BaC2 (C2/c) was studied in r2SCAN, where its volume equals 23 Å³ per atom.

the tin zinc selenide SnZnSe₂ (P3m1) (under 2 GPa) was studied in r2SCAN+D3(BJ), where its lattice constant a equals 3.950 Å, its lattice constant c equals 15.30 Å, its density equals 5.494 g/cm³, its mean distance to the nearest neighbour equals 2.529 Å, its shortest distance from Se to its first shell of neighbours equals 2.342 Å and its longest distance from Se to its first shell of neighbours equals 2.715 Å.